* Hf₆NiGa₂ (space group P-62m), under uniaxial strain of -1.5% in the [0001] direction: r2SCAN meta-GGA density of states within about 0.2 eV of the Fermi level 0.905 states/eV per atom, uniaxial stress, positive in tension -2.707 GPa
* Ag3Al5 (space group Cm), -1% biaxial strain in the (001) plane: HSE06 hybrid DFT density of states within about 0.2 eV of the Fermi level 0.211 states/eV per atom, energy relative to the unstrained cell 1.570 meV/atom, mean in-plane stress, positive in tension -1.325 GPa
* LaCoIn₆ (space group P4/mmm): r2SCAN meta-GGA density 7.606 g/cm³, mean distance to the nearest neighbour 2.801 Å, lattice constant a 4.521 Å, lattice constant c 9.473 Å, mean distance from the In site to its 5 nearest neighbours 2.869 Å
* TaNbFe (space group Fmmm): SevenNet-l3i5 (machine-learned potential) bulk modulus 183 GPa